Computed values

carbon ditelluride [Pbcn]; HSE06+D3 (remark: doubtful); average electron effective mass: 0.74 m_e
Gd2Mn2O7 [C2/m], -1.2% uniaxial strain along [100]; PET-OMat-S (machine-learned potential); cell volume per atom: 15.3 A^3/atom
CsLiO2 [C2/c]; r2SCAN (remark: doubtful); average electron effective mass: 1.64 m_e
CdGeO2 [Cm]; HSE06 (remark: doubtful: the cells may differ in a second way, such as a distortion that only some of them made, so their differences needn't come from the stated change); theoretical lowest direct band-gap energy E_dir: 2.737 eV
C7H5NS5 [P-1], -1.5% uniaxial strain along [100]; r2SCAN+D4; average electron effective mass: 1.67 m_e
CaRhF6 [R-3]; optB86b-vdW; D(E) averaged from about 0.2 eV below to about 0.2 eV above E_F: 0.915 states/eV per atom; spin polarisation in the vicinity of the Fermi level: -97.79 %; highest spin moment of any atom: 0.672 μB
PbZnTe2 [R3m], -2% biaxial strain in the (0001) plane; HSE06+D3; cell volume per atom: 34.3 A^3/atom
In2Ga2STe5 [Cm], +3% (100) biaxial strain; r2SCAN; E_strain: 10.16 meV per atom; mean in-plane normal stress in the tension-positive convention: 1.601 GPa
MnCd7SeTe7 [Pmm2]; r2SCAN; directionally averaged hole effective mass (harmonic mean): 0.215 m_e; highest spin moment of any atom: 4.435 μB
Mo2VSnSe8 [P3m1]; TM; net magnetization: 0.09 μ_B/atom
BaRh3Sn2 [P6/mmm], -2% (11-20) biaxial strain; HSE06 (remark: doubtful); D(E) averaged from about 0.2 eV below to about 0.2 eV above E_F: 0.239 states/eV per atom; E_strain: 13.47 meV per atom
P4N6O [Pnnm]; PBEsol; formation enthalpy: -0.64 eV per atom
VPtS3Se [P3m1], FM ordering; TM; D(E) averaged from about 0.4 eV below to about 0.4 eV above E_F: 0.378 states/eV per atom; spin polarisation in the vicinity of the Fermi level: 74.22 %; highest spin moment of any atom: 1.169 μB
Cu2TlAlSe4 [Ama2]; PBEsol; theoretical energy band gap: 0.00 eV
WAu3 [Pmmn], +1.5% uniaxial strain along [010]; PBEsol; cell volume per atom: 16.6 A^3/atom
Mg2VO3 [Immm], under uniaxial strain of +2% in the [010] direction; HSE06; theoretical energy band gap: 3.18 eV
Pb2Cd2SSe3 [P3m1]; r2SCAN; directionally averaged hole effective mass (harmonic mean): 0.577 m_e
Au4Ag2Li3 [C2/m]; SOGGA; D(E) averaged from about 0.2 eV below to about 0.2 eV above E_F: 0.248 states/eV per atom
CdSn2S3 [I4/mmm], ordered variant in I4mm; HSE06; D(E) averaged from about 0.4 eV below to about 0.4 eV above E_F: 0.039 states/eV per atom
Ga3TiSn2N2 [P3m1], in the Sc3TiSn2N2 lattice; HSE06; D(E) averaged from about 0.2 eV below to about 0.2 eV above E_F: 0.269 states/eV per atom
elemental silver [Fm-3m]; MACE-MPA-0 (machine-learned potential); incompressibility: 82 GPa [measured: bulk modulus = 101 GPa]
Rh6SnPb [C2/m], ordered variant in C2/m; PBEsol; cell volume per atom: 15.2 A^3/atom
MnFePt2Ni4 [Pmm2], +0.8% (001) biaxial strain; PBEsol; theoretical energy band gap: 0.00 eV
Ti2TaCu6 [P6/mmm]; r2SCAN; formation enthalpy: -0.06 eV per atom